Computed values

NaSrHfSbO6 in F-43m; HSE; calculated lowest direct bandgap 5.44 eV